* CaPdGa2Ge (space group I4mm), neutral B in an interstitial position, 25-atom supercell, elemental reference states: r2SCAN meta-GGA energy of formation 2.2 eV
* La2YIn3Te6 (space group C2/m), neutral Te on the In site (site 1 of 2), 36-atom supercell, elemental reference states: PET-OMat-S (machine-learned potential) energy of formation 1.0 eV